Simulation summary

Task: estimate the r2SCAN + SOC result for holes in Ba3Hf2Se7 (I4/mmm) (remark: The undoped crystal's own electrons and holes change the coefficient by 10 μV/K or more up to 10¹⁸ per cm³ at 600 K and up to 10¹⁹ at 900 K, and the second set's often at heavier doping and lower temperature too. Those values, of which some even have their sign reversed, hang on the gap, and on giving electrons and holes the same relaxation time. r2SCAN usually makes a gap too narrow. HSE06 gives these bands a gap of 0.94 eV).
Answer: highest power factor over relaxation time (with a coefficient of at least 100 microvolt per K, 300 K) 4.8 ×10¹⁰ W/(m K² s)

Task: estimate the r2SCAN+U and HSE06 result for the potassium lithium iron oxide K2Li3FeO4 (#14).
Answer: static dielectric constant 9.0

Q: What does r2SCAN + SOC give for electrons in strontium lanthanum fluoride SrLa5F17 (#1) (remark: The electrons are so heavy that they may hop rather than move in bands, which the calculation assumes)?
A: The Seebeck coefficient at 300 K (doping 1e+18 per cm³) is -836 μV/K, the Seebeck coefficient at 300 K (doping 1e+19 per cm³) is -638 μV/K, the Seebeck coefficient at 300 K (doping 1e+20 per cm³) is -440 μV/K and the Seebeck coefficient at 300 K (doping 1e+21 per cm³) is -242 μV/K.

Q: What does r2SCAN+rVV10 give for SrGe2P2 (R-3m) (at 600 K)?
A: The frequency below which heat is carried (50%) is 73 cm-1 and the frequency below which heat is carried (90%) is 122 cm-1.